Simulation summary

| Compound | Space group | System | Theory | Remark | Result |
|---|---|---|---|---|---|
| Bi12O48Sc11Y | C2, #5 | - | r2SCANh | - | computed band gap including spin-orbit coupling 2.54 eV; D_calc 7.08 g/cm^3; energy relative to the most stable decomposition products 31 meV/atom |
| AlC36Ga11N12Si36 | Cm, #8 | - | HSE | - | computed band gap including spin-orbit coupling 3.59 eV |
| BaCa26(O2)27 | I4/mmm | - | HSE | - | computed band gap including spin-orbit coupling 4.94 eV |
| Hf8Ge(CN2)15N2 | P1 | - | r2SCANh | - | computed band gap including spin-orbit coupling 3.79 eV; D_calc 3.86 g/cm^3; energy relative to the most stable decomposition products 85 meV/atom |
| BaSr4Au2O8 | I4/mmm | temperature: 300, carriers: electrons, doping: 19 | r2SCAN's bands with HSE06's correction to the gap (with spin-orbit coupling) | - | computed band gap including spin-orbit coupling 2.97 eV |
| LaSc11Al12N24 | Pm | - | HSE | - | computed band gap including spin-orbit coupling 3.83 eV; D_calc 3.61 g/cm^3; energy relative to the most stable decomposition products 210 meV/atom |
| CdO24Pb7Ti4Zr4 | Fmm2, #42 | - | r2SCANh | - | computed band gap including spin-orbit coupling 3.31 eV; D_calc 7.74 g/cm^3; energy relative to the most stable decomposition products 57 meV/atom |
| Cu16InAl15Se16S16 | C2 | - | r2SCANh | - | computed band gap including spin-orbit coupling 2.41 eV; D_calc 4.28 g/cm^3; energy relative to the most stable decomposition products 15 meV/atom |
| Ag40AlSb7S32 | Cm | - | r2SCANh | - | computed band gap including spin-orbit coupling 1.54 eV; D_calc 6.03 g/cm^3; energy relative to the most stable decomposition products 21 meV/atom |
| Be16Ge8P32PbSi7 | I-4, #82 | - | r2SCANh | - | computed band gap including spin-orbit coupling 1.57 eV; D_calc 3.19 g/cm^3; energy relative to the most stable decomposition products 19 meV/atom |
| Hf5O36SnSr24 | P-3, #147 | - | HSE | - | computed band gap including spin-orbit coupling 5.19 eV |
| BeMg15O40W8 | Cm, #8 | - | r2SCANh | - | computed band gap including spin-orbit coupling 3.69 eV; D_calc 5.49 g/cm^3; energy relative to the most stable decomposition products 92 meV/atom |
| Ag4GaIn3O32Se8 | C2/m, #12 | - | r2SCANh | - | computed band gap including spin-orbit coupling 2.54 eV; D_calc 4.83 g/cm^3; energy relative to the most stable decomposition products 4 meV/atom |
| ordered Sn0.1Si2.9N4 | Pm, #6 | - | HSE | - | computed band gap including spin-orbit coupling 5.42 eV |
| Br48Er7InNa24 | P-1, #2 | - | HSE | 4f levels left out | computed band gap including spin-orbit coupling 4.08 eV |
| La16Bi15InO48 | R3 | - | B3LYP | - | computed band gap including spin-orbit coupling 4.04 eV; D_calc 7.15 g/cm^3 |